{"formula": "TaNb2CN2(010) slab", "sg": "Imm2", "case": "6.6 Å thick", "xc": "DFT (PBE)", "work function [eV]": 3.16}
{"formula": "Na6ZnSn2(010) slab", "sg": "C2/m", "case": "5.4 Å thick", "xc": "DFT-LDA", "remark": "doubtful: it includes the strain energy of another functional's geometry", "surface energy [J/m2]": 0.35}
{"formula": "ordered Na1.75Li0.25O", "sg": "P-43m", "xc": "DFT (PBE)", "density [g/cm³]": 2.316, "mean distance to the nearest neighbour [Å]": 2.355, "lattice constant a [Å]": 5.499, "mean distance from Li to its 4 nearest neighbours [Å]": 2.302, "mean distance from Na to its 4 nearest neighbours [Å]": 2.393}
{"formula": "HfGeSi4N8", "sg": "I-4", "xc": "DFT (PBEsol)", "remark": "doubtful: the cell and its end members may not have kept one structure", "energy of mixing from GeSi2N4 and HfSi2N4 in the I-42d structure [meV/atom]": 71.54}
{"formula": "Sn2Ge2S4TeSe3", "case": "sheet", "xc": "DFT (PBE)", "mean distance to the nearest neighbour [Å]": 2.565, "height between the outermost atoms [Å]": 3.427, "lattice constant a [Å]": 3.665, "lattice constant b [Å]": 12.82, "mean distance from Se to its 3 nearest neighbours [Å]": 2.636, "mean distance from Te to its 3 nearest neighbours [Å]": 2.876}
{"formula": "RuCoSi2", "sg": "P21", "case": "(001) surface, 9.1 Å film", "xc": "DFT-LDA", "density of states within about 0.2 eV of the Fermi level [states/eV per atom]": 0.476}
{"formula": "Hf3ZrTi2N6", "sg": "P-1", "case": "Ti_Hf^× (site 1 of 2), 24-site supercell, all Δμ = 0 relative to the elemental phases", "xc": "BLYP", "remark": "doubtful: it includes the strain energy of another functional's geometry", "formation energy [eV]": -0.30}
{"formula": "Hf2TaWC3", "sg": "R3m", "case": "Sc_Ta, on 1 of 4 sublattice sites", "xc": "r2SCAN meta-GGA", "remark": "doubtful: it includes the strain energy of another functional's geometry", "substitution energy [eV]": -0.27}
{"formula": "NaAgClBr", "sg": "R3m", "xc": "HSE06@PBE", "calculated smallest direct gap [eV]": 3.727}
{"formula": "Sr2RuSnO6", "sg": "I4/m", "case": "Pb substituting for Sn, 1 in 4", "xc": "r2SCAN meta-GGA", "density of states within about 0.4 eV of the Fermi level [states/eV per atom]": 0.207, "spin polarisation near the Fermi level [%]": -78.56, "net spin moment of the cell [μB]": 8.07, "largest spin moment on one atom [μB]": 1.141}
{"formula": "TaSnSe4", "sg": "P2/m", "xc": "optB88-vdW", "volume [Å³/atom]": 26.2}
{"formula": "In2GaP3(100) slab", "sg": "I-4m2", "case": "8.2 Å thick", "xc": "PBE+D3(BJ)", "electron affinity [eV]": 3.97}
{"formula": "SnBiSbTe4", "sg": "R3m", "case": "freestanding sheet, 2 layers thick", "xc": "rev-vdW-DF2", "remark": "doubtful", "electron affinity [eV]": 4.60}
{"formula": "CuCrS2(11-20) slab", "sg": "R3m", "case": "6.9 Å thick", "xc": "DFT (PBEsol)", "largest spin moment on one atom [μB]": 2.897}
{"formula": "PtNiSi(110) slab", "sg": "F-43m", "case": "5.8 Å thick", "xc": "DFT (PBEsol)", "work function [eV]": 4.93}
{"formula": "ordered Hf0.5Ti0.5VO4", "sg": "Cmm2", "xc": "DFT (PBE)", "density [g/cm³]": 5.728, "mean distance to the nearest neighbour [Å]": 1.902, "lattice constant a [Å]": 6.545, "lattice constant b [Å]": 6.668, "lattice constant c [Å]": 6.062, "mean distance from V to its 6 nearest neighbours [Å]": 1.961}